Computed values

compound	space group	theory	remark	formation enthalpy [eV atom⁻¹]
Sc3Rh2Al	P4/mmm	rev-vdW-DF2	doubtful: it includes the strain energy of another functional's geometry	-0.9
ScAgGe	P-6m2	HSE06	doubtful: it includes the strain energy of another functional's geometry	-0.5
BiSbSSeTe	Pm	rev-vdW-DF2	-	-0.3
VRh5	Cmmm	HSE06	doubtful: it includes the strain energy of another functional's geometry	-0.4